Crystal  System  Method  Remark  Mixing energy relative to isostructural NbSSe and NbSTe sheets [meV per atom]
Nb3S3Te2Se  2D slab  LDA  doubtful: the cell and its end members may not have kept one structure  -4.940